According to MACE-MPA-0 (machine-learned potential), BaAl₄S₇ (C2/c) (remark: without LO-TO splitting) has an ω_max(Γ) of 484 cm⁻¹.
At the PBEsol level, HfFe₄Cu (F4̄3m) shows a magnetic moment per atom of 0.99 μB per atom.
At the PBEsol level, TiCo2 (I41/amd) shows an electronic density of states near the Fermi level (within about 0.4 eV) of 1.112 states/eV per atom and a spin polarization near the Fermi level of -5.82 %.
At the r²SCAN level, AlVNb₂O₈ (Cm) (NM calculation) (remark: doubtful) shows an a of 12.16 Å.
According to r²SCAN, MgGa (C2/m) (uniaxial strain ε = +1.6% along [001]) (remark: doubtful: the cells may differ in a second way, such as a distortion that only some of them made, so their differences needn't come from the stated change) has an electronic density of states near the Fermi level (within about 0.2 eV) of 0.348 states/eV per atom, a Fermi velocity averaged over the Fermi surface of 10.76 10⁵ m/s, an energy relative to the unstrained structure of 0.286 meV per atom and a uniaxial stress σ (positive in tension) of 0.711 GPa.
At the HSE06 level, CoPtNi₃Al₃ (P4mm) shows an electronic density of states near the Fermi level (within about 0.2 eV) of 0.320 states/eV per atom, a VRH shear modulus G of 69.43 GPa, a polycrystalline Young's modulus (Hill) of 186.3 GPa, a C11 of 249.1 GPa, a C12 of 149.3 GPa and a C13 of 187.8 GPa.
At the r²SCAN level, Mn3NP (Cmcm) (spins alternating (100) planes) shows an electronic density of states near the Fermi level (within about 0.4 eV) of 0.382 states/eV per atom, a maximum local spin moment of 3.486 μB and an energy relative to the FM-initialized state of -184.6 meV per Mn atom.
According to r²SCAN+rVV10, Mo₃VSe₃Te₅ (P3m1) (3 GPa) has a change in cell volume of -6.265 %.